When a neutral native Ge interstitial in ordered Sn0.5Ge0.5O [P4/nmm] (supercell size: 32 atoms) is calculated with r2SCAN+rVV10, the maximum change in position of a host atom is 0.715 angstrom. We ran DFT-PBEsol on Co3 Fe5 Pd2 [C2/m] and found that its formation energy is 0.0 eV atom⁻¹. When Cl substituting for Br in a sheet of CaOBr (1 in 8) is calculated with HISS (remark: doubtful), the ionisation energy is 8.7 eV. We ran DFT-PBEsol on a Cr-for-Ge substitution (site 2 of 2) in alpha-Ge3N4 (site fraction 1/12) and found that its total magnetic moment per cell is 2 μ_B. When Ag3 Al1 Ca2 Ga4 [P-4m2] is calculated with DFT-HSE06, the near-Fermi-level density of states (DOS, window half-width ≈ 0.4 eV) is 0.364 states/eV per atom. When a neutral Cu interstitial in RbAuS2O8 [P-1] (36-atom cell) is calculated with DFT-r2SCAN (remark: doubtful: the cell isn't fully relaxed), the total magnetic moment per cell is 1 μ_B and the maximum atom-resolved spin moment is 0.541 μ_B. We ran MGGAC on the (110) surface plane of C2 Mg1 [P4_2/mnm] (11.1 Å slab) and found that its EA is 3.6 eV. When Li substituting for Pd (site 5 of 7) in Pd13Ag3 [Amm2] (1 in 26) is calculated with DFT-r2SCAN, the near-Fermi-level density of states (DOS, window half-width ≈ 0.4 eV) is 1.252 states/eV per atom.